Calculated properties

At the transition-state theory on ωB97M-V//r²SCAN+rVV10 level, Mo(CO)6 adsorbed on a full inhibitor layer of methanesulfonic acid (bound by MeSO3H + OH* → CH3SO3* + H2O; 3.4 per nm²), less one molecule per cell, on a-SiO2 slab with 4.1 surface OH per nm² (1.45 nm² slab cell, gas phase at 10 Pa) (remark: not checked against measurements; one patch of a glass that a learned potential made; the slab has a lower form; with estimated vibrations) shows a log10 of the equilibrium fractional coverage by the intact molecule, ignoring reactions (250 °C) of -4.6.